Calculated properties

- ordered PbMgS0.5Se1.5 (P3m1), lattice parameters set to Pb2Cd2SSe3 values: r2SCAN harmonic mean of the directional hole effective masses 0.649 m_e
- CuCoRhF6 (P312): r2SCAN (remark: doubtful: two programs disagree under PBEsol) extinction coefficient k at 193 nm 0.393
- Fe2NiZnC (P4/mmm), on the lattice of Fe2NiZnN: PBEsol bulk modulus K 214 GPa
- CsAsO2 (P3121): LDA (remark: without LO-TO splitting) highest-frequency Γ mode without LO–TO splitting 745 cm-1
- Y2Co4Si3P (P4mm), spins alternating (101) planes: HSE06 (remark: doubtful: it includes the strain energy of another functional's geometry) energy relative to the ferromagnetically initialized state 67.34 meV per Co atom
- TlAgPtF6 (P312): PBEsol Hill shear modulus 6.42 GPa, Young's modulus E in the Hill approximation 17.77 GPa, elastic constant C11 50.17 GPa, elastic constant C12 40.91 GPa, elastic constant C13 19.11 GPa
- ordered SnS0.4Se0.4Te0.2 (C2/m), lattice parameters set to Ge5S2Se2Te values: r2SCAN average nearest-neighbor distance ⟨dNN⟩ 2.744 Å, average distance from the Sn site to its 6 nearest neighbors 2.841 Å
- CuIr7 (Fm-3m): r2SCAN+SOC density of states within about 0.2 eV of the Fermi energy 1.164 states/eV per atom
- Nb2W2CN2 (Imm2): PBEsol density of states within about 0.2 eV of the Fermi energy 0.357 states/eV per atom
- YbAg2P2 (P-3m1): r2SCAN V/N 19.5 Å3/atom
- europium diselenide (Immm): r2SCAN density of states within about 0.2 eV of the Fermi energy 0.849 states/eV per atom, spin polarization P close to the Fermi level 94.32 %, largest local spin magnetic moment μ_spin 6.241 μ_B, E − E(P4/nmm) 75.28 meV per atom
- RuIrCu2Al2 (Fmm2): PBEsol elastic-constant Debye temperature TD 244.5 K
- BaAl2In2O7 (P63/m), at 4.5 GPa: PBEsol bulk modulus K 153 GPa
- NiVO4 (P2/c), at p = 6 GPa: HSE06 largest local spin magnetic moment μ_spin 0.905 μ_B
- FeAu4Cu3 (Pmmm): PBEsol lowest ω_opt(Γ) (< 0 if imaginary) -29.10 cm-1
- C4Cl4S3 (P-1): rVV10 unit cell dimension a 7.493 Å, lattice constant b 7.814 Å, c 8.521 Å, density 2.126 g/cm3, average nearest-neighbor distance ⟨dNN⟩ 1.675 Å
- MnGa4 (Im-3m): PBEsol (remark: not the ground state) V/N 16.7 Å3/atom
- Hf3Sn (Pm-3m): PBEsol V/N 21.0 Å3/atom
- Mo3RuCN (Imm2): LDA (remark: doubtful: it includes the strain energy of another functional's geometry) formation energy from the elements -0.27 eV per atom
- Sc4AuCu2Ga (R-3m): r2SCAN+SOC density of states within about 0.2 eV of the Fermi energy 0.641 states/eV per atom
- In2Te (P6_3/mmc): PET-OMat-S (machine-learned potential) V/N 33.3 Å3/atom
- Ti3Pd5 (P4/mmm), at p = 15 GPa: HSE12s+SOC density of states within about 0.2 eV of the Fermi energy 0.469 states/eV per atom
- C6I6 (P21/c), -2.25% biaxial strain in the (001) plane: HSE06+D3 longest I bond length in the first coordination shell 2.092 Å
- ZnPbHg6Te8 (Pm): HSE06 (remark: doubtful: it includes the strain energy of another functional's geometry) formation energy from the elements -0.28 eV per atom